Calculated properties

Crystal  Space group  Case  Functional  Result
VNi6Ge  P4/mmm  (111) surface  DFT (r2SCAN)  surface energy per unit area 2.29 J/m2
ScAuBa2O4  P4/mmm, tetragonal  -  DFT (r2SCAN)  B0 97 GPa
Al5Cu24(110) slab  I-43m, cubic  -  DFT (r2SCAN)  surface energy per unit area 1.62 J/m2
calcium-ferrite-type CaGa2O4  Pnma  -  hybrid DFT (HSE06)  calculated Eg (direct) 5.26 eV
Ta12V36BC12  Pm  no spin  DFT (r2SCAN)  mass per unit volume 9.38 g/cm^3; atomization energy per atom 6.30 eV per atom; D(EF) 0.535 per eV per atom
SrYNi2P2  P63/mmc  -  DFT (r2SCAN)  ΔEf -1.16 eV per atom
Zr4ScTe8  R-3m, rhombohedral  -  DFT (r2SCAN)  B0 44 GPa
moganite-type aluminium orthophosphate  -  H interstitial  derived from HSE06, and from the study of a defect (r²SCAN, against HSE06's band edges)  E_form(H⁺) at the H donor level 2.76 eV